crystal & case & method & remark & core-level Zn 2p binding-energy shift (relative to its element's mean in the defect-free film) [eV] \\
\hline
low-density amorphous structure of InGaZnO4 at 5.53 grams per cubic centimetre & Zn atom (neighbours O at 1.87, 1.95 and 2.19 Å; H at 1.69 Å; nearest metal Ga at 2.91 Å; 1.69 Å from the defect) at an O vacancy holding one H (charge -1; as H on metal; the missing O was bonded to 1 Ga and 3 Zn; nearest metals Zn at 2.0 Å, Ga at 2.2 Å, Zn at 2.5 Å, Zn at 2.5 Å and Zn at 2.7 Å) & LAK ΔSCF on r2SCAN geometries & not checked against measurements; a learned potential made the glass; it may ionize in a larger cell; metals trap two of the electrons, and in HSE06 such forms are almost never as stable as charge +1; without the cell's charged background, about 0.2 eV higher per unit of positive charge & 0.44 \\